Computed values

With ωB97M-V//r²SCAN+rVV10, we obtain for the reaction O-H* + GaMe3 → O-GaMe2* + CH4 (GaMe3 = trimethylgallium) at a full inhibitor layer of butanethiol (bound by BuSH + OH* → C4H9S* + H2O; 3.3 per nm²) on OH-terminated amorphous HfO2 (6.7 OH nm⁻²) (supercell area of 1.19 nm²) (remark: not checked against measurements; one patch of a glass that a learned potential made) a TS energy relative to separated reactants of 0.27 eV, an Ea from the adsorbed state of 1.24 eV, a ΔE‡ shift of the TS level by the inhibitor (inhibited − uninhibited, best site on each) of 0.65 eV, a reaction energy to the adsorbed products, relative to the separated reactants of -1.02 eV and an overall energy change of reaction from isolated reactants to isolated products of -0.76 eV. With rev-vdW-DF2//r²SCAN+rVV10, we obtain for the reaction Mo(PhEt)2 → C16H19Mo* + H* (by C-H scission, with the H going to the surface's N; Mo(PhEt)2 = bis(ethylbenzene)molybdenum) on bare cubic TaN(100), distorted (1.54 nm² cell) (remark: r2SCAN+rVV10 missed its lab check on barriers; a higher saddle may lie on the way; a structure isn't fully relaxed; its electronic state is in doubt; the ideal slab's distortion is peculiar to this cell) a TS energy relative to separated reactants of -0.53 eV. With transition-state theory on optB88-vdW//r²SCAN+rVV10, we obtain for the reaction HfCp(OMe)3 → C8H13HfO3* + H* (by C-H scission; HfCp(OMe)3 = (cyclopentadienyl)trimethoxohafnium) at a full inhibitor layer of butanethiol (bound by BuSH → C4H9S* + ½ H2; 6.1 per nm²), less one molecule per cell, on bare (110) face of tungsten (at a gas pressure of 10 Pa, in a 1.48 nm² simulation cell) (remark: not checked against measurements; an unconfirmed saddle; the inhibitors move aside, over an unknown barrier; the reference layer relaxed to a lower form; with estimated vibrations) an Arrhenius activation energy for reaction from the adsorbed state (250 °C) of 2.10 eV, a decadic logarithm of the rate coefficient in s⁻¹ for reaction out of the adsorbed state at 250 °C of -13.1, a lg(k_rev/s⁻¹), T = 250 °C of 4.9 and a log10 of the reactive sticking coefficient at 250 °C of -23.3. With rev-vdW-DF2//r²SCAN+rVV10, we obtain for the reaction Si-H* + Hf(NEtMe)4 → Si-Hf(NEtMe)3* + HNEtMe (Hf(NEtMe)4 = tetrakis(ethylmethylamido)hafnium) on Si(110), with one H on each top Si atom (1.25 nm² cell) (remark: r2SCAN+rVV10 missed its lab check on barriers; a higher saddle may lie on the way; crowded by its periodic images) an Ea from the adsorbed state of 0.72 eV.